Simulation summary

GaAu₂CaGe (P4/nmm, No. 129) was studied in r²SCAN, where its rigidity modulus equals 23.7 GPa, its Young's modulus equals 65.1 GPa, its transverse contraction ratio equals 0.38, its mass density equals 9.45 g cm⁻³, its inverse volume compressibility equals 86.0 GPa and its universal anisotropy index (5G_V/G_R + K_V/K_R − 6) equals 0.37.

Within r²SCAN, Pt₅MgP (P4/mmm, No. 123) is found to have a Bader partial charge averaged over Mg sites of 1.67 e, a Bader partial charge averaged over Pt sites of -0.40 e and a Bader partial charge averaged over P sites of 0.32 e.